- Ti3Mo (Cmcm, No. 63): HSE (remark: without LO-TO splitting) maximum zone-center phonon frequency (no LO-TO splitting) 269 1/cm
- La6InAgZn4 (I4/mmm), -2.4% uniaxial strain along [001]: GGA-PBEsol lowest zone-centre optic mode frequency (negative when imaginary) 24.18 1/cm
- W2IrCo (P4/mmm, No. 123): r²SCAN ρab (phonon-limited, 300 K) 9.522 μΩ-cm, ρc (phonon-limited, 300 K) 13.95 μΩ-cm, electron-phonon coupling constant λ 0.332, electronic mean free path at T = 300 K 9.151 nm
- ordered InP0.6As0.2Sb0.2 (Cm, No. 8): r²SCAN heat of formation -0.33 eV/atom
- BeZn3Te3S (Cm, No. 8): PET-OMat-S (machine-learned potential) heat of formation -0.52 eV/atom
- LaSnSbSe6 (P312, No. 149): r²SCAN heat of formation -0.70 eV/atom
- Nb2NiRh3Al6 (I4mm, No. 107): GGA-PBEsol bulk modulus B 181 GPa
- CdNbIr2 (P4/mmm): HSE electronic density of states near the Fermi level (within about 0.2 eV) 0.468 states/eV per atom, average band velocity magnitude at EF 7.196 10⁵ m/s, G_Hill 71.65 GPa, polycrystalline Young's modulus (Hill) 190.1 GPa, stiffness matrix element C11 266.6 GPa, stiffness matrix element C12 110.0 GPa
- MgSc2Se (R-3m): MACE-MPA-0 (machine-learned potential) G_Hill 26.30 GPa, polycrystalline Young's modulus (Hill) 67.58 GPa, stiffness matrix element C11 84.08 GPa, stiffness matrix element C12 25.01 GPa, stiffness matrix element C13 40.11 GPa, stiffness matrix element C33 98.60 GPa
- Ti2In (P63/mmc, No. 194): HSE electronic density of states near the Fermi level (within about 0.2 eV) 0.696 states/eV per atom, G_Hill 65.21 GPa, polycrystalline Young's modulus (Hill) 165.3 GPa, stiffness matrix element C11 217.7 GPa, stiffness matrix element C12 113.6 GPa, stiffness matrix element C13 35.90 GPa
- Nb2Ta (C2/m, No. 12): MACE-MPA-0 (machine-learned potential) volume 18.3 Å³ per atom
- InSb2Te (P-1, No. 2), (010)-plane biaxial strain: -0.5%: optB88-vdW calculated electronic band gap 0.00 eV
- CdGeTeO6 (P312): BEEF-vdW G_Hill 50.74 GPa, polycrystalline Young's modulus (Hill) 132.2 GPa, stiffness matrix element C11 255.1 GPa, stiffness matrix element C12 116.1 GPa, stiffness matrix element C13 55.41 GPa
- ordered Cd0.4Zn0.6S0.6Te0.4 (R3m, No. 160): r²SCAN lowest zone-centre optic mode frequency (negative when imaginary) 26.00 1/cm
- CaP2 (P21/m, No. 11): LDA (remark: without LO-TO splitting) maximum zone-center phonon frequency (no LO-TO splitting) 410 1/cm
- HfPd (Pmma, No. 51): vdW-DF-cx volume 17.6 Å³ per atom